compound & space group & theory & result \\
\hline
AlN3Zr4 & P63/mmc, No. 194 & DFT (r2SCAN) & red-green coordinate a* minus yellow-blue coordinate b* -12.5 \\
ordered InAs0.25P0.75 & Amm2, No. 38 & DFT (r2SCAN) & density 4.93 g cm⁻³; E_hull (compound itself excluded from the hull) 5 meV atom⁻¹; atomisation energy per atom 3.20 eV/atom \\